{"formula": "Ti/Ru(0001) (single adatom, B step, triangular microfacet)", "xc": "transition-state theory on RPBE with PBEsol's prefactor", "remark": "the same calculation in r2SCAN+rVV10 missed its lab check on barriers", "per-path rate constant for interlayer hopping down the step at 25 °C [s⁻¹]": 0.68, "per-path rate constant for interlayer hopping down the step at 100 °C [s⁻¹]": 240, "per-path rate constant for interlayer hopping down the step at 250 °C [s⁻¹]": 190000, "per-path rate constant for interlayer hopping down the step at 400 °C [s⁻¹]": 7.9e+06}